{"formula": "zirconium silicide (ZrSi)", "case": "(010) film, ~10 Å thick, outermost Zr replaced by Pt", "xc": "SCAN", "work function [eV]": 5.18}
{"formula": "TiGeSi", "sg": "C2/c", "case": "(001) surface, 10.8 Å film", "xc": "vdW-DF2", "work function [eV]": 3.84}
{"formula": "Lu-Hf-Zr compound LuHf2Zr", "sg": "P-6m2, no. 187", "case": "(11-20) face, 9.7 Å thick layer", "xc": "PBEsol", "work function [eV]": 3.14}
{"formula": "FeAsS", "sg": "P21/c", "case": "(001) surface, 5.3 Å film", "xc": "PBEsol", "remark": "doubtful", "work function [eV]": 4.91}
{"formula": "Au(100) surface", "sg": "I4/mmm, no. 139", "case": "15.2 Å thick layer", "xc": "RPBE", "work function [eV]": 4.73, "experiment": "Au (fcc, Fm-3m): work function 5.22 eV (single crystal, (100) face)"}
{"formula": "indium antimonide (InSb)", "sg": "Pmmn, no. 59", "case": "(010) face, 12.2 Å thick layer", "xc": "PBE", "work function [eV]": 4.21, "experiment": "InSb (F-43m): work function 4.62 eV"}
{"formula": "molybdenum carbide (Mo2C)", "sg": "Pbcn, no. 60", "case": "(001) face, 10.4 Å thick layer", "xc": "PBEsol", "work function [eV]": 3.73, "experiment": "Mo2C (phase not stated): work function 4.74 eV"}
{"formula": "ordered NbAs0.5P0.5(010) surface", "sg": "Imm2, no. 44", "case": "5.1 Å thick layer", "xc": "PBE", "work function [eV]": 4.39}
{"formula": "titanium niobium oxide (TiNbO4)", "sg": "I-4m2, no. 119", "case": "(100) face, 3.9 Å thick layer", "xc": "PBEsol", "work function [eV]": 4.00}
{"formula": "Pd", "case": "(001) film, about 10 Å thick, with Au for the outermost Pd", "xc": "PBE", "work function [eV]": 5.25}
{"formula": "Pd2Si", "sg": "P-62m", "case": "(10-10) surface, 5.6 Å film", "xc": "PBEsol", "work function [eV]": 4.70, "experiment": "Pd2Si (P-62m): work function 5.1 eV (approximate mid-value of reported values)"}
{"formula": "Th-Cd compound ThCd3", "case": "(0001) film, ~10 Å thick, outermost Cd replaced by Ag", "xc": "r2SCAN+SOC", "work function [eV]": 3.67}
{"formula": "Co-Al compound CoAl", "sg": "R-3m, no. 166", "case": "(11-20) face, 8.0 Å thick layer", "xc": "PBEsol", "work function [eV]": 4.18}
{"formula": "palladium selenide (PdSe)", "sg": "P63/mmc, no. 194", "case": "(10-10) face, 13.3 Å thick layer", "xc": "PW91", "work function [eV]": 5.20}
{"formula": "TiFeSb4", "sg": "I422", "case": "(100) surface, 10.0 Å film", "xc": "WC", "work function [eV]": 4.63}
{"formula": "strontium nitride (Sr2N)", "sg": "R-3m, no. 166", "case": "(11-20) face, 9.5 Å thick layer", "xc": "r2SCAN+D3(BJ)", "work function [eV]": 2.18}
{"formula": "CsCuCl2Br(100) surface", "sg": "Cmcm, no. 63", "case": "14.5 Å thick layer", "xc": "PBEsol", "work function [eV]": 5.48}
{"formula": "PtNiGeSi(010) surface", "sg": "Pmc21, no. 26", "case": "11.8 Å thick layer", "xc": "PBE", "work function [eV]": 4.67}
{"formula": "fluorite-type LaH2", "sg": "Fm-3m", "case": "(311) surface, 10.1 Å film", "xc": "r2SCAN+D4", "work function [eV]": 2.35}
{"formula": "GeTe", "case": "(100) film, ~12 Å thick, outermost Ge replaced by Pb", "xc": "LDA", "work function [eV]": 5.46}
{"formula": "Ta", "case": "(111) film, about 10 Å thick, with Fe for the outermost Ta", "xc": "LDA", "remark": "doubtful", "work function [eV]": 4.11}
{"formula": "rhombohedral Bi(11-20) surface", "case": "9.2 Å thick layer", "xc": "PBE", "work function [eV]": 4.06, "experiment": "Bi (R-3m): work function 4.17 eV (contact potential)"}
{"formula": "Y-Al compound Y3Al2", "sg": "P42/mnm, no. 136", "case": "(100) face, 8.2 Å thick layer", "xc": "r²SCAN", "work function [eV]": 3.29}
{"formula": "rubidium palladium selenide (Rb2Pd3Se4)", "sg": "Fddd, no. 70", "case": "(010) face, 5.7 Å thick layer", "xc": "revPBE", "work function [eV]": 3.05}